First-principles data

amorphous Ga-Zn mixed oxide with a molar Ga-to-Zn ratio of 1:5, Zn atom (bonded to 4 O and 1 H; to 4 O without the defect; 1.80 Å from the defect) at interstitial H (charge -1; as H on metal; nearest metals Zn at 1.6 Å, Zn at 1.8 Å, Zn at 3.0 Å, Zn at 3.0 Å and Zn at 3.2 Å) by LAK on r²SCAN geometries (remark: such values missed their lab check; a learned potential made the glass; usually not the lowest form at this charge) => ⁶⁷Zn NQCC (C_Q) 13.2 MHz
amorphous In-Ga-Zn-O (In:Ga:Zn = 1:4:1), Zn atom (bonded to 4 O; 4.00 Å from the defect) at interstitial H (charge -1; as H on metal; nearest metals Ga at 1.6 Å, Ga at 2.1 Å, In at 3.1 Å, Ga at 3.3 Å and Ga at 3.4 Å) by r2SCAN (remark: such values missed their lab check; a learned potential made the glass; usually not the lowest form at this charge; includes a lasting rearrangement of the glass) => ⁶⁷Zn NQCC (C_Q) 29.1 MHz, electric-field-gradient (EFG) asymmetry η 0.39
amorphous In-Zn oxide (In:Zn = 1:2), Zn atom (bonded to 4 O; 3.00 Å from the defect) at an O vacancy with two H 4.1 and 4.2 Å away (charge 0; as two H on metals; the missing O was bonded to 4 In; the metals nearest to the vacant site are In at 2.3 Å, In at 2.6 Å, In at 2.6 Å, In at 2.8 Å and Zn at 3.0 Å) by r2SCAN (remark: such values missed their lab check; a learned potential made the glass) => ⁶⁷Zn NQCC (C_Q) 17.2 MHz, electric-field-gradient (EFG) asymmetry η 0.07
amorphous In-Zn mixed oxide with a molar In-to-Zn ratio of 1:3, Zn atom (bonded to 4 O; 3.54 Å from the defect) at interstitial H (charge -1; as H on metal; nearest metals Zn at 1.6 Å, In at 1.9 Å, Zn at 2.4 Å, Zn at 3.1 Å and Zn at 3.4 Å) by HSE06 on r²SCAN geometries (remark: such values missed their lab check; a learned potential made the glass; usually not the lowest form at this charge) => ⁶⁷Zn NQCC (C_Q) 27.9 MHz
amorphous In-Ga-Zn-O (In:Ga:Zn = 1:3:6), Zn atom (bonded to 4 O; 3.67 Å from the defect) at an O vacancy holding two H (charge 0; as two H on metals; the missing O was bonded to 4 Zn; nearest metals Zn at 1.8 Å, Zn at 2.1 Å, Zn at 2.4 Å, Zn at 2.8 Å and Ga at 3.4 Å) by HSE06 on r²SCAN geometries (remark: such values missed their lab check; a learned potential made the glass) => ⁶⁷Zn NQCC (C_Q) 27.8 MHz
amorphous In-Ga-Zn-O (In:Ga:Zn = 5:1:3), Zn atom (bonded to 5 O; 3.78 Å from the defect) at interstitial H (charge -1; as H on metal; nearest metals Zn at 1.7 Å, In at 1.9 Å, Zn at 2.6 Å, In at 3.2 Å and In at 3.3 Å) by HSE06 on r²SCAN geometries (remark: such values missed their lab check; a learned potential made the glass; usually not the lowest form at this charge; includes a lasting rearrangement of the glass) => ⁶⁷Zn NQCC (C_Q) -7.6 MHz
amorphous Ga-Zn mixed oxide with a molar Ga-to-Zn ratio of 2:1, Zn atom (bonded to 4 O; 3.74 Å from the defect) at an O vacancy (charge 0; the missing O was bonded to 2 Ga and 2 Zn; nearest metals Zn at 1.6 Å, Zn at 1.6 Å, Ga at 1.9 Å, Ga at 2.5 Å and Ga at 3.5 Å) by r2SCAN (remark: such values missed their lab check; a learned potential made the glass) => ⁶⁷Zn NQCC (C_Q) 13.5 MHz, electric-field-gradient (EFG) asymmetry η 0.85
amorphous In-Ga-Zn-O (In:Ga:Zn = 2:1:3), Zn atom (bonded to 4 O; 2.24 Å from the defect) at two interstitial H from a split H2 (charge 0; as one H on metal and a hydroxyl; the metals nearest to either H are Zn at 1.7 Å, Zn at 1.8 Å, Zn at 2.2 Å, In at 2.6 Å and In at 2.8 Å) by HSE06 on r²SCAN geometries (remark: such values missed their lab check; a learned potential made the glass) => ⁶⁷Zn NQCC (C_Q) 15.5 MHz
amorphous Ga-Zn mixed oxide with a molar Ga-to-Zn ratio of 5:1, Zn atom (bonded to 4 O at 1.97 to 2.04 Å), pristine, quenched model 6 by HSE06 on r²SCAN geometries (remark: such values missed their lab check; a learned potential made the glass) => ⁶⁷Zn NQCC (C_Q) 16.2 MHz
amorphous In-Zn mixed oxide with a molar In-to-Zn ratio of 1:5, Zn atom (with a share of the trapped electrons; neighbours O at 1.95 and 1.97 Å; nearest metal Zn at 2.36 Å; 2.09 Å from the defect) at an O vacancy (charge 0; the missing O was bonded to 1 In and 3 Zn; nearest metals Zn at 1.6 Å, Zn at 2.1 Å, Zn at 2.3 Å, In at 2.6 Å and Zn at 3.3 Å) by r2SCAN (remark: such values missed their lab check; a learned potential made the glass) => ⁶⁷Zn NQCC (C_Q) 42.3 MHz, electric-field-gradient (EFG) asymmetry η 0.24
amorphous Ga-Zn mixed oxide with a molar Ga-to-Zn ratio of 1:2, Zn atom (bonded to 3 O and 1 H; to 4 O without the defect; 1.99 Å from the defect) at an O vacancy holding two H (charge 0; as two H on metals; the missing O was bonded to 1 Ga and 3 Zn; nearest metals Ga at 1.7 Å, Zn at 2.2 Å, Zn at 2.4 Å, Zn at 2.5 Å and Zn at 3.3 Å) by HSE06 on r²SCAN geometries (remark: such values missed their lab check; a learned potential made the glass; includes a lasting rearrangement of the glass) => ⁶⁷Zn NQCC (C_Q) 43.6 MHz
low-density non-crystalline InGaZnO4 (mass density 5.24 g/cm³), Zn atom (bonded to 3 O; to 4 O without the defect; 2.84 Å from the defect) at an O vacancy with one H 2.5 Å away (charge -1; as H on metal; the missing O was bonded to 1 In and 2 Zn; the metals nearest to the vacant site are Zn at 1.2 Å, In at 1.9 Å, Zn at 2.8 Å, Ga at 3.1 Å and Ga at 3.4 Å) by LAK on r²SCAN geometries (remark: such values missed their lab check; a learned potential made the glass; metals trap two of the electrons, and in HSE06 such forms are almost never as stable as charge +1) => ⁶⁷Zn NQCC (C_Q) 51.9 MHz
amorphous In-Zn mixed oxide with a molar In-to-Zn ratio of 1:1, Zn atom (bonded to 3 O and 1 H; to 4 O without the defect; 1.78 Å from the defect) at an O vacancy with one H 2.2 Å away (charge -1; as H on metal; the missing O was bonded to 2 In and 1 Zn; the metals nearest to the vacant site are In at 1.6 Å, In at 1.8 Å, Zn at 2.3 Å, In at 3.2 Å and In at 3.3 Å) by HSE06 on r²SCAN geometries (remark: such values missed their lab check; a learned potential made the glass; the structure isn't a minimum in HSE06; it may ionize in a larger cell; metals trap two of the electrons, and in HSE06 such forms are almost never as stable as charge +1) => ⁶⁷Zn NQCC (C_Q) 30.6 MHz
amorphous Ga-Zn mixed oxide with a molar Ga-to-Zn ratio of 1:1, Zn atom (bonded to 4 O at 1.91 to 1.99 Å), pristine, quenched model 7 by HSE06 on r²SCAN geometries (remark: such values missed their lab check; a learned potential made the glass) => ⁶⁷Zn NQCC (C_Q) 19.4 MHz
amorphous In-Zn oxide (In:Zn = 2:1), Zn atom (bonded to 4 O; 2.36 Å from the defect) at interstitial H (charge +1; as a hydroxyl; nearest metals Zn at 2.4 Å, In at 2.8 Å, In at 2.8 Å, In at 2.9 Å and In at 3.2 Å) by LAK on r²SCAN geometries (remark: such values missed their lab check; a learned potential made the glass) => ⁶⁷Zn NQCC (C_Q) 26.6 MHz
amorphous In-Ga-Zn-O (In:Ga:Zn = 1:1:2), Zn atom (neighbours O at 1.88, 1.89 and 1.95 Å; nearest metal In at 2.95 Å; 2.12 Å from the defect) at an O vacancy (charge +2; the missing O was bonded to 1 Ga and 3 Zn; nearest metals Zn at 2.1 Å, Zn at 2.3 Å, Ga at 2.9 Å, Zn at 2.9 Å and Zn at 3.4 Å) by r2SCAN (remark: such values missed their lab check; a learned potential made the glass) => ⁶⁷Zn NQCC (C_Q) 49.5 MHz, electric-field-gradient (EFG) asymmetry η 0.42